Calculated properties

HSE06 gives zirconium incorporated on the silicon sublattice next to interstitial lithium ($\mathrm{Zr_{Si}}$–$\mathrm{Li_{i}}$) in quartz (SiO$_2$) (P3$_2$21) (charge 0, spin 1/2, about C2 symmetry, nucleus: O with 2 Si at 1.60 to 1.62 Å, 3.86 Å from the atom with the most spin, mean of 2 alike) a ¹⁷O isotropic hyperfine coupling constant of -1.95 MHz, a ¹⁷O anisotropic hfi parameter (A∥ − a)/2 of -0.21 MHz, a ¹⁷O quadrupole coupling constant of -5.05 MHz, an electric field gradient asymmetry parameter of 0.31 and a local spin population from Voronoi analysis of 0.001 electrons.

DD-PBE0 on HSE06 geometries gives yttrium incorporated on the hafnium sublattice next to interstitial lithium ($\mathrm{Y_{Hf}}$–$\mathrm{Li_{i}}$) in monoclinic HfO$_2$ (P2$_1$/c) (charge -1, spin 1/2, about C1 symmetry, nucleus: Li with 5 O at 1.84 to 2.12 Å and 2 Hf at 2.44 to 2.59 Å, part of the defect, 2.44 Å from the atom with the most spin) (remark: this charge is never the stable one) a ⁷Li isotropic hyperfine coupling constant of -0.23 MHz, an axial component b of the ⁷Li hyperfine tensor (A∥ = A$_{iso}$ + 2b) of 0.69 MHz, a ⁷Li quadrupolar coupling constant C$_Q$ of -0.31 MHz and a local spin population from Voronoi analysis of 0.008 electrons.

binary-encounter-Bethe (BEB) theory on G0W0 levels//ωB97X-D3(BJ) predicts that gaseous GaH2(NH2) (name: amidodihydridogallium) (remark: this method missed its lab check) has a maximum total ionisation cross section by electron impact of 6.76 Å².

r2SCAN gives a free-standing 0.67 nm thick (100) film of NbP (I41md) (4 atomic layers, with 2.6 F atoms/nm² adsorbed in an ordered layer on the top face) a density of states at the Fermi energy per conductor atom of 0.463 states/(eV atom).

r²SCAN-D4/SMD//B3LYP-D4 with no outer waters gives the aqueous conversion of [Ce(C3H2O4)2(H2O)4] (square antiprismatic, singlet, ligand bound by 4 carboxyl O) to [Ce(C3H2O4)2(H2O)3] (capped trigonal prismatic, singlet, ligand bound by 4 carboxyl O) (balanced by liquid water; ligand, in any protonation state: malonate) (remark: not checked against measurements) a standard-state Gibbs free energy change (25 °C) of 8.3 kJ/mol.

PBEsol (partly with r²SCAN force constants) + T-matrix and Boltzmann transport predicts that platinum incorporated on the gallium sublattice ($\mathrm{Pt_{Ga}}$) in ZnInGaO$_4$ (R3m) (chemically ordered cell, 1E20 defects/cc, each of charge -1, Pt relaxes away from the substitutional site, carrier scattering of phonons omitted) (remark: the same calculation in r2SCAN missed its lab check on dopants that give free carriers; the defect's scattering is probably a little low; the real, disordered material conducts heat much less well) has an average rate of phonon scattering by defects at 0.5 THz from bond-stiffness changes alone of 0.041 ns⁻¹, an average rate of phonon scattering by defects at 1 THz from bond-stiffness changes alone of 0.76 ns⁻¹, an average rate of phonon scattering by defects at 1.5 THz from bond-stiffness changes alone of 5.1 ns⁻¹, an average rate of phonon scattering by defects at 2 THz from bond-stiffness changes alone of 42 ns⁻¹, an average rate of phonon scattering by defects at 3 THz from bond-stiffness changes alone of 58 ns⁻¹ and an average rate of phonon scattering by defects at 4 THz from bond-stiffness changes alone of 58 ns⁻¹.

r2SCAN predicts that C diffusion along the Σ13 (431)[-111] symmetric tilt grain boundary in fcc Cu (remark: this method missed its lab check) has an energy of C in the substitutional position above its ground-state configuration there of 0.00 eV and an energy of C in the interstitial position above its ground-state configuration there of 0.01 eV.

PBE0-D3(BJ)/SMD//B3LYP-D4 predicts that the aqueous oxidation of the Si-Si bond of SiHF2-SiH3 (a cluster model of silicon) by ClO⁻ (3 further explicit waters, etchant at 1 mol/L, an alternative to the lowest path found, multistep oxidation) (remark: this method missed its lab check; rough, as a constrained structure stands in for a saddle; only the oxidant's O transfer was searched, and its Cl transfer may be much faster) has an effective activation Gibbs energy at 25 °C (maximum rise above the lowest preceding minimum, reactants included) of 49.1 kJ/mol.

DD-RSH-CAM gives boron incorporated on the aluminum sublattice ($\mathrm{B_{Al}}$) in yttrium aluminum garnet (Y$_3$Al$_5$O$_{12}$) (24d Wyckoff site with 4 oxygen neighbors, average site–O distance 1.77 Å) (remark: this charge state isn't settled) a distance of the B atom from the lattice site, charge +1 of 0.59 Å.

PBE0-D3(BJ)//ωB97X-D3(BJ) gives the gas-phase ligand exchange NiCl2 + Si(CH3)3(N(CH3)2) → Ni(N(CH3)2)Cl + SiCl(CH3)3 (remark: not checked against measurements) an enthalpy barrier at 298 K with respect to the free reactants on the triplet potential energy surface of 18.9 kJ/mol.

r²SCAN-D4/SMD//B3LYP-D4 gives the aqueous cleavage of the In-O bond of In(OH)2(H2O)-OZn(OH)(H2O)2 (a cluster model of an oxide of In, Ga, Zn or Sn, such as IGZO or ITO) by HCl (3 further explicit waters, etchant at 1 mol/L, its parts already together, a path on which the metal first binds the new group) (remark: this method missed its lab check; the metal has fewer neighbors than in many solids, so may react far more easily than its film; the metal may hold too few waters; ωB97M-V's barriers on metals are below measured ones; forms with a further bridge, which can be much lower, were left out) an effective activation Gibbs energy at 25 °C (maximum rise above the lowest preceding minimum, reactants included) of 29.5 kJ/mol and a log₁₀(k$_{TST}$/s⁻¹) per bond (25 °C, [preassociated etchant] = 1 M) of 7.6.

rev-vdW-DF2 predicts that the reaction Ni(CH3CH(CH3)NC(CH3)NC(CH3)CH3)(iPr-amd)* → Ni(iPr-amd)* + CH3CH(CH3)NC(CH3)NC(CH3)CH3* on Al-terminated Ni2Al3(10-11) (iPr-amd: N,N'-diisopropylacetamidinate) (remark: this method puts whole depositions too far uphill) has a reaction energy E$_{rxn}$, non-interacting separate adsorbates of -1.33 eV.

CCSD(T)//ωB97X-D3(BJ) gives GeH$_2$Cl$_2$ + AlH$_3$ → GeH$_3$Cl + AlH$_2$Cl (gas-phase ligand exchange) (remark: not checked against measurements; its basis overbinds saddles with such heavy atoms, so the barrier is probably too low) a 298 K activation enthalpy for the singlet channel measured from the separated-reactant asymptote of -8.6 kJ/mol.

r²SCAN+rVV10 predicts that a shorted metal-ferroelectric-metal structure of Pca2_1 Hf$_{0.5}$Zr$_{0.5}$O$_2$(111) with Ru(0001) as top and bottom electrodes (6 cation planes thick, ordered alloy, hcp Ru strained to fit the film, abrupt single-domain model, polarization counted from cubic fluorite, with Hf in place of all the outermost cations at its top interface, polarized away from the top interface) (remark: not checked against measurements) has a P$_⊥$(mid-film)/P$_⊥$(bulk) of 111 %.

transition-state theory on r²SCAN+rVV10 predicts that the reaction In-O + NH3 → In-NH2 + H-O of one molecule with one In-O bond in In$_2$O$_3$ glass (one 2.21 Å bond, chosen for its low-lying saddle point, between the attacked In (bonded to 5 O) and the leaving O (bonded to 4 In, at 86°, 94° and 146° to the bond)) (remark: not checked against measurements; a learned potential made the glass; other bonds change too; may be several orders of magnitude too high; the search is unsure in glasses with a metal; no tunnelling or back reaction) has a log₁₀ of the elementary-step rate constant in s⁻¹ once the molecule has reached the bond, at 25 °C of 8.4.

r²SCAN+rVV10 predicts that layered hexagonal (held flat) AlN with C on 2.08% of the anion sites and O on 2.08% of the anion sites (fully relaxed Al$_{48}$CN$_{46}$O supercell) has an ECN of Al of 4.7, an average bond length l$_{av}$ of Al of 1.944 Å, an ECN of N of 4.7, an average bond length l$_{av}$ of N of 1.944 Å, an ECN of C of 5.0 and an average bond length l$_{av}$ of C of 1.922 Å.